Simulation summary

| Compound | Space group | System | Theory | Remark | Result |
|---|---|---|---|---|---|
| Pt₈Hf | I4/mmm | V_Pt⁰ (next to 2 Hf and 10 Pt), 27-atom cell | DFT (PBEsol) | - | density of states N(E) averaged over approximately EF ± 0.4 eV 0.795 states/eV per atom |
| ordered Ge₁.₅Si₂.₅C₃ | P1 | S_C (site 6 of 6), 1 in 12 | r2SCAN+SOC | - | density of states N(E) averaged over approximately EF ± 0.4 eV 0.133 states/eV per atom |
| CuRu₄Ta₃ | Pmmm | Bᵢ⁰, 32-atom cell | r2SCAN+D3(BJ)-ATM | - | density of states N(E) averaged over approximately EF ± 0.4 eV 0.506 states/eV per atom |
| AlZnLa | Imm2 | - | r2SCAN meta-GGA | doubtful: the average over energy may be far from the value at the Fermi level itself, and can even change the other way | density of states N(E) averaged over approximately EF ± 0.4 eV 0.521 states/eV per atom |
| ordered Hf₀.₇₅Zr₀.₂₅C | Pm3̄m | - | DFT-LDA | - | density of states N(E) averaged over approximately EF ± 0.4 eV 0.149 states/eV per atom |
| ZnPd₃Ca₂ | R3̄m | V_Zn⁰, 24-atom cell | r2SCAN meta-GGA | - | density of states N(E) averaged over approximately EF ± 0.4 eV 0.350 states/eV per atom |
| Ga₂Ir₄ScMg | P4/mmm | Sn_Ga (site 2 of 2), 12.5% Sn | r2SCAN+SOC | - | density of states N(E) averaged over approximately EF ± 0.4 eV 0.168 states/eV per atom |
| AlTi₂N | R3m | V_Ti⁰ (site 2 of 2), 28-atom cell | DFT (PBEsol) | - | density of states N(E) averaged over approximately EF ± 0.4 eV 0.466 states/eV per atom |
| Ga₄NP₂As | P3m1 | Ga_As⁰, 32-atom cell | HSE06 hybrid DFT | - | density of states N(E) averaged over approximately EF ± 0.4 eV 0.059 states/eV per atom |
| La₄AsTe₃ | R3̄m | V_La⁰ (next to 3 As and 3 Te), 32-atom cell | HSE06 hybrid DFT | - | density of states N(E) averaged over approximately EF ± 0.4 eV 0.415 states/eV per atom |
| In4SiGeS2Te4 | Amm2 | - | DFT-LDA | - | density of states N(E) averaged over approximately EF ± 0.4 eV 0.391 states/eV per atom |
| WC-type NbN | - | Au_Nb, 1 in 27 | DFT (PBEsol) | doubtful: the average over energy may be far from the value at the Fermi level itself, and can even change the other way | density of states N(E) averaged over approximately EF ± 0.4 eV 0.146 states/eV per atom |
| ordered Sn₀.₅Ge₀.₅ | P4̄m2 | - | r2SCAN meta-GGA | - | density of states N(E) averaged over approximately EF ± 0.4 eV 0.096 states/eV per atom |
| IrY₂Si₂ | C2/m | Ag_Ir, 1 in 6 | HSE06 hybrid DFT | - | density of states N(E) averaged over approximately EF ± 0.4 eV 0.460 states/eV per atom |
| CoFeCaC₂ | I4̄m2 | - | AM05 | - | density of states N(E) averaged over approximately EF ± 0.4 eV 0.421 states/eV per atom |
| V₃TiN | P4/mmm | - | HSE06 hybrid DFT | - | density of states N(E) averaged over approximately EF ± 0.4 eV 0.518 states/eV per atom |
| Heusler AlCo₂Nb | - | V_Nb⁰, 32-atom cell | r2SCAN meta-GGA | - | density of states N(E) averaged over approximately EF ± 0.4 eV 0.493 states/eV per atom; total spin magnetic moment of the cell 11.01 Bohr magnetons; maximum local spin moment 1.055 Bohr magnetons |
| Ga₂ZnY₉ | Cmmm | - | AM05 | - | density of states N(E) averaged over approximately EF ± 0.4 eV 1.238 states/eV per atom |
| Sc5Si2As | Fmmm | neutral As vacancy, 32-atom cell | TM | - | density of states N(E) averaged over approximately EF ± 0.4 eV 1.087 states/eV per atom |
| Ni₃Si | Pm3̄m | vanadium atom occupying a Ni lattice site, 1 in 24 | HSE06 hybrid DFT | - | density of states N(E) averaged over approximately EF ± 0.4 eV 0.202 states/eV per atom; spin polarization near the Fermi level 23.99 %; total spin magnetic moment of the cell 12.77 Bohr magnetons; maximum local spin moment 1.171 Bohr magnetons |
| MoRuCoAl9 | R3 | Au substituting for Co, 1 in 4 | HSE06 hybrid DFT | doubtful: the cells may be in different spin or electronic states, so their differences needn't come from the stated change | density of states N(E) averaged over approximately EF ± 0.4 eV 0.157 states/eV per atom; spin polarization near the Fermi level -3.70 %; total spin magnetic moment of the cell 4.727 Bohr magnetons; maximum local spin moment 1.725 Bohr magnetons |
| MoTiHf₂N₂ | Amm2 | O_N (next to 4 Hf, 1 Mo and 1 Ti), 1 in 8 | HSE03 | - | density of states N(E) averaged over approximately EF ± 0.4 eV 0.419 states/eV per atom |
| W2MoVSe8 | Pmm2 | - | HSE06 hybrid DFT | - | density of states N(E) averaged over approximately EF ± 0.4 eV 0.242 states/eV per atom |
| ZrTiTe4 | P2/m | Ag substituting for Zr, 1 in 4 | DFT-LDA | - | density of states N(E) averaged over approximately EF ± 0.4 eV 0.524 states/eV per atom |
| GaCr₄ | I4/m | - | SCAN | - | density of states N(E) averaged over approximately EF ± 0.4 eV 0.632 states/eV per atom |
| La4Te7 | Cmm2 | - | r2SCAN meta-GGA | - | density of states N(E) averaged over approximately EF ± 0.4 eV 0.147 states/eV per atom |
| Ti₅NbC₆ | P3̄m1 | - | HISS | - | density of states N(E) averaged over approximately EF ± 0.4 eV 0.133 states/eV per atom |
| Hf5TaRu6 | Immm | neutral Hf-on-Ru antisite (next to 6 Hf, 6 Ru and 2 Ta), 24-atom cell | DFT (PBEsol) | - | density of states N(E) averaged over approximately EF ± 0.4 eV 0.462 states/eV per atom |
| TiMo7 | P4/mmm | neutral Ti-on-Mo antisite (site 4 of 4), 32-atom cell | HSE06 hybrid DFT | - | density of states N(E) averaged over approximately EF ± 0.4 eV 0.451 states/eV per atom |
| GaIn₆Te₄Se₃ | Cm | - | r2SCAN meta-GGA | - | density of states N(E) averaged over approximately EF ± 0.4 eV 0.387 states/eV per atom |
| GaV₃N | Cmcm | v_V⁰ (site 1 of 2), 30-atom cell | HSE06 hybrid DFT | - | density of states N(E) averaged over approximately EF ± 0.4 eV 0.476 states/eV per atom |
| Rh₇Mo | Fm3̄m | Mo_Rh⁰ (next to 2 Mo and 10 Rh), 32-atom cell | N12 | - | density of states N(E) averaged over approximately EF ± 0.4 eV 1.160 states/eV per atom |